Computed values

Sb4As2Te3 (No. 164) / r²SCAN+D4 / bulk modulus B0 39 GPa
La2RuZn2Si3 (No. 38) / r²SCAN+rVV10 / bulk modulus B0 96 GPa
BaIrO4 (No. 2) / DFT-r2SCAN / bulk modulus B0 66 GPa
Cu9Ta16O48 (No. 69) / DFT-r2SCAN / bulk modulus B0 202 GPa
YCoIn2 (No. 10) / DFT-r2SCAN / bulk modulus B0 73 GPa
AgSbTe (No. 156) / r²SCAN+rVV10 / bulk modulus B0 46 GPa
Ti3VMn2C (No. 227) / DFT-r2SCAN / bulk modulus B0 128 GPa
Li2CoCrO4 (No. 166) / r²SCAN+U / bulk modulus B0 149 GPa
Mg3VO4 (No. 35) / DFT-r2SCAN / bulk modulus B0 172 GPa
Co3NiAlSi3 (Pm) / DFT-r2SCAN / bulk modulus B0 181 GPa
Na2Cu3O4 (Pnma) / DFT-r2SCAN / bulk modulus B0 44 GPa
Th4Mn2Ni8Be3Si3As4N4 (No. 139) / DFT-r2SCAN / bulk modulus B0 113 GPa
MgRu2O6 (P42/mnm) / DFT-r2SCAN / bulk modulus B0 203 GPa
MnNiRhAl2 (I4mm) / DFT-r2SCAN / bulk modulus B0 151 GPa
ZnO (No. 194) / DFT-r2SCAN / bulk modulus B0 188 GPa [measured: ZnO (zincite, P63mc): bulk modulus 138.9 GPa (polycrystal, 298 K, isothermal, 99% dense, ultrasonic interferometry)]
Sc2V2SnGe (No. 107) / DFT-r2SCAN / bulk modulus B0 89 GPa
TiWN2 (No. 7) / DFT-r2SCAN / bulk modulus B0 355 GPa
TiTa7Fe4Ir6Sn8 (No. 115) / DFT-r2SCAN / bulk modulus B0 183 GPa
Zn3(PO4)2 (No. 41) / DFT-r2SCAN / bulk modulus B0 81 GPa
CoTcO3 (R-3) / r²SCAN+U / bulk modulus B0 183 GPa
Sr5Bi6NiO12Br6 (No. 38) / r²SCAN+rVV10 / bulk modulus B0 47 GPa
V3SnC (No. 221) / DFT-r2SCAN / bulk modulus B0 152 GPa
ScNi2Pd4 (No. 65) / DFT-r2SCAN / bulk modulus B0 172 GPa
Li8Ti5Mn3Co8Ge8 (I-43m) / DFT-r2SCAN / bulk modulus B0 135 GPa